the reaction Ru(cymene)(tmm)* → Ru(tmm)* + cymene* on Ru(0001) (cymene: p-cymene, tmm: trimethylenemethane) was studied in rev-vdW-DF2 (remark: DFT didn't follow the whole path; the saddle is mainly another motion than the bond's breaking), where its TS Ru···C distance (bond cleavage) equals 2.23 Å, its magnitude of the imaginary vibrational wavenumber at the saddle point, slab kept rigid equals 69 cm-1, its net Bader charge on the adsorbate in the activated complex equals -0.21 e and its E_ZPE(TS) − E_ZPE(IS) equals -0.07 eV.